| Crystal | System | Functional | Remark | Infrared band strength per cell for out-of-plane polarisation [km/mol] |
|---|---|---|---|---|
| α-cristobalite SiO2(101) slab bearing 4.9 single silanols (≡Si-OH) per square nanometer of surface | band of the Hf-H stretch of HfH bonded to four O (one mode per cell) at the reacting site after the step O-Hf(OMe)3* → O-HfH(OMe)2* + H2C=O (earlier: Hf(OMe)4 monomer binds at O-H and loses OMe as MeOH), 1.6 nm² supercell | DFT-PBEsol | not checked against measurements; another conformer than in r2SCAN+rVV10; the product may have lower forms | 160 |
| Si3N4 (amorphous, surface NH2: 4.3 nm⁻², surface NH: 4.3 nm⁻²) | band of the wag of NH2 bonded to Si (the higher in wavenumber of 2 such; one mode per cell) at the reacting site after the step N-H* + SiMe3(NMe2) → N-SiMe3* + HNMe2, 1.2 nm² supercell | DFT-PBEsol | not checked against measurements; one small patch, and a learned potential made the glass; the product may have lower forms | 11 |
| slab of Si(001) with an otherwise unterminated 2×1 surface | band of the Sn-H stretch of SnH bonded to three Si (one mode per cell) at the reacting site before the step H* + H* → H2(g) (at the two atoms of one dimer (Si-H and Sn-H)), 2.4 nm² supercell | r2SCAN+rVV10 | not checked against measurements | 39 |